formula	space group	case	theory	remark	ΔE_f [eV/atom]
CoGeHfLi	F-43m, #216	-	RPA@r2SCAN	doubtful: it includes the strain energy of another functional's geometry	-0.49
CrNb3	P63/mmc, #194	-	r2SCAN	-	0.20
Be2ZnCd2SSe4	Cc	P1 order with 58% unlike pairs	PBEsol	-	-0.65
AgCd2InSe4	Cm, #8	-	LAK	doubtful: it includes the strain energy of another functional's geometry	-0.69